Computed values

PBEsol predicts that Hg substituting for Al (site 2 of 3) in Ti4MoAl3 (P4/mmm) (1 in 12) has a DOS near E<sub>F</sub> (about ±0.4 eV) of 0.796 states/eV per atom.
MVS predicts that Sn substituting for As in Y4AsSb3 (Cmmm) (1 in 4) has a DOS near E<sub>F</sub> (about ±0.4 eV) of 0.156 states/eV per atom.
r²SCAN gives a neutral Al vacancy (next to 6 Al, 2 Pt, 4 Rh and 2 Ru) in RuRhPtAl3 (Amm2) (24-atom cell) a DOS near E<sub>F</sub> (about ±0.4 eV) of 0.215 states/eV per atom.
r²SCAN predicts that the W<sub>Cr</sub> defect in CrFeIr<sub>2</sub> (Pmm2) (1 in 8) (remark: doubtful) has a DOS near E<sub>F</sub> (about ±0.4 eV) of 0.715 states/eV per atom, a spin polarisation near the Fermi level of -16.41 %, a total magnetization of the cell of 9.319 μB and a maximum spin magnetic moment on a single atom of 3.103 μB.
r²SCAN predicts that the neutral V<sub>Nb</sub> defect (site 3 of 5) in Nb<sub>14</sub>ZnSn (P4/mmm) (32-atom cell) has a DOS near E<sub>F</sub> (about ±0.4 eV) of 0.899 states/eV per atom.
vdW-DF-C09 predicts that Y substituting for Ag in L12 Pt3Ag (Pm-3m) (12.5% Y) has a DOS near E<sub>F</sub> (about ±0.4 eV) of 0.886 states/eV per atom.
r2SCAN+SOC gives the Li<sub>Ag</sub> defect in SrAu<sub>2</sub>Ag<sub>2</sub> (I4/mmm) (1 in 10) a DOS near E<sub>F</sub> (about ±0.4 eV) of 0.323 states/eV per atom.
TM gives hexagonal Pd<sub>2</sub>Ge a DOS near E<sub>F</sub> (about ±0.4 eV) of 0.243 states/eV per atom.
BEEF-vdW predicts that the Sb<sub>Si</sub> defect in Y<sub>2</sub>Cr<sub>2</sub>CSi<sub>2</sub> (C2/m) (1 in 8) has a DOS near E<sub>F</sub> (about ±0.4 eV) of 0.580 states/eV per atom.
rMS-RPBEl predicts that Ga<sub>6</sub>Al<sub>2</sub>N<sub>7</sub>P (P3m1) has a DOS near E<sub>F</sub> (about ±0.4 eV) of 0.048 states/eV per atom.
mBEEF predicts that the Ta<sub>Nb</sub> defect in Ti<sub>2</sub>NbAl<sub>3</sub> (P-3m1) (1 in 6) has a DOS near E<sub>F</sub> (about ±0.4 eV) of 0.639 states/eV per atom.
r²SCAN gives Ag substituting for Hg in YHg3 (P63/mmc) (1 in 18) a DOS near E<sub>F</sub> (about ±0.4 eV) of 0.513 states/eV per atom.
MS-PBEl gives Pb substituting for Ag in LaAu4Ag2 (I4/mmm) (25% Pb) a DOS near E<sub>F</sub> (about ±0.4 eV) of 0.404 states/eV per atom.
GFN1-xTB (tight binding) gives TaW<sub>4</sub>S<sub>8</sub>Se<sub>2</sub> (P1) (remark: doubtful: the average over energy may be far from the value at the Fermi level itself, and can even change the other way) a DOS near E<sub>F</sub> (about ±0.4 eV) of 0.395 states/eV per atom.
r2SCAN+D3(BJ) gives the neutral V<sub>As</sub> defect in As<sub>2</sub>Te<sub>5</sub> (C2/m) (35-atom cell) a DOS near E<sub>F</sub> (about ±0.4 eV) of 0.312 states/eV per atom.
rVV10 gives MgHfZrIn (Pmmm) a DOS near E<sub>F</sub> (about ±0.4 eV) of 0.841 states/eV per atom.
MS1 gives the Ag<sub>Ni</sub> defect in Pd<sub>4</sub>NiCuSn<sub>2</sub> (Pmmm) (1 in 4) a DOS near E<sub>F</sub> (about ±0.4 eV) of 0.414 states/eV per atom.
PBEsol gives VPt<sub>3</sub> (P6<sub>3</sub>/mmc) a DOS near E<sub>F</sub> (about ±0.4 eV) of 1.081 states/eV per atom, a spin polarisation near the Fermi level of 10.20 % and a maximum spin magnetic moment on a single atom of 0.355 μB. Experiment gives VPt3 (phase not stated) an ordered moment of 1 μB (for V, 1.7 K, atomically ordered).
BEEF-vdW gives Mo<sub>2</sub>Ru<sub>5</sub>Co (P4/mmm) a DOS near E<sub>F</sub> (about ±0.4 eV) of 0.992 states/eV per atom.
PBEsol gives the Bi<sub>Ge</sub> defect in Ge-I (1 in 32) a DOS near E<sub>F</sub> (about ±0.4 eV) of 0.189 states/eV per atom.
HSE06 predicts that the neutral Y<sub>Ag</sub> defect in Y<sub>2</sub>Pd<sub>5</sub>Ag (I4/mmm) (32-atom cell) has a DOS near E<sub>F</sub> (about ±0.4 eV) of 0.233 states/eV per atom.
optB88-vdW gives Ag substituting for Al (site 4 of 4) in Mo3Al8 (C2/m) (1 in 24) a DOS near E<sub>F</sub> (about ±0.4 eV) of 0.331 states/eV per atom.
r²SCAN predicts that the Mg<sub>Ag</sub> defect (12-fold site) in LaAg<sub>8</sub>Zn<sub>4</sub> (I4/mmm) (12.5% Mg) has a DOS near E<sub>F</sub> (about ±0.4 eV) of 0.378 states/eV per atom.
optB86b-vdW predicts that Al substituting for Ni (14-fold site) in Ni2Ge (P63/mmc) (4.17% Al) has a DOS near E<sub>F</sub> (about ±0.4 eV) of 0.538 states/eV per atom.
PBEsol predicts that the Pb<sub>Al</sub> defect (next to 4 Ag and 8 Al) in Ag<sub>6</sub>Al<sub>5</sub> (Cm) (1 in 15) has a DOS near E<sub>F</sub> (about ±0.4 eV) of 0.327 states/eV per atom.
OFR2 predicts that the Sb<sub>S</sub> defect in Nb<sub>2</sub>W<sub>2</sub>STe<sub>7</sub> (P3m1) (1 in 4) has a DOS near E<sub>F</sub> (about ±0.4 eV) of 0.523 states/eV per atom.
r²SCAN gives the neutral V<sub>Cu</sub> defect (site 2 of 2) in MnNiCu<sub>2</sub> (I-4m2) (32-atom cell) a DOS near E<sub>F</sub> (about ±0.4 eV) of 0.409 states/eV per atom, a spin polarisation near the Fermi level of -16.38 %, a total magnetization of the cell of 35.03 μB and a maximum spin magnetic moment on a single atom of 3.880 μB.
WC gives WCoGe<sub>2</sub>Si<sub>2</sub> (P4/mmm) a DOS near E<sub>F</sub> (about ±0.4 eV) of 0.365 states/eV per atom.
OFR2 predicts that BaRuPF (P4/nmm) (remark: doubtful) has a DOS near E<sub>F</sub> (about ±0.4 eV) of 0.297 states/eV per atom.
PBEsol gives the Hg<sub>Al</sub> defect (14-fold site) in ScTiCu<sub>4</sub>Al<sub>2</sub> (P4/mmm) (1 in 8) a DOS near E<sub>F</sub> (about ±0.4 eV) of 0.347 states/eV per atom.
optB88-vdW predicts that Sc4Pd2CuGa (R-3m) has a DOS near E<sub>F</sub> (about ±0.4 eV) of 0.732 states/eV per atom.
r2SCAN+rVV10 predicts that MgHfNi<sub>4</sub> (F-43m) has a DOS near E<sub>F</sub> (about ±0.4 eV) of 0.720 states/eV per atom.